CoNi2Al2 (I4/mmm, No. 139) by MACE-MPA-0 (machine-learned potential) (remark: without LO-TO splitting) -> ω_max(Γ) 310 1/cm
SnSi3O8 (C2, No. 5), +1% biaxial strain in the (001) plane by rigid-ion Morse (force field) -> V/N 15 Å^3/atom